Simulation summary

- orthorhombic SrCa2PbS4 [#74]: r2SCAN+rVV10 EFG tensor eigenvalue Vzz for Sr 1.25 ×10²¹ V/m², EFG asymmetry parameter η at the Sr site 0.09, Sr NQCC (absolute value) 9.21 MHz, highest ν_NQR(Sr) 1.53 MHz, EFG tensor eigenvalue Vzz for Pb -0.75 ×10²¹ V/m², EFG asymmetry parameter η at the Pb site 0.36
- WSb3(PO4)6 [R3]: r2SCAN+U magnetisation μ0M 0.024 T
- triclinic Rb4Co2S5 [#2]: r2SCAN+rVV10 energy above the convex hull 12 meV/atom, cohesive energy (E_coh) 3.58 eV/atom, calculated density 3.41 g/cc
- K3SnTe3 [P21/c]: r2SCAN with spin–orbit coupling spin splitting ΔEVB 0.00 meV, valence-band spin-splitting constant 0.00 eV Å, conduction-band spin splitting 0.00 meV, CB spin-splitting coefficient α 0.00 eV Å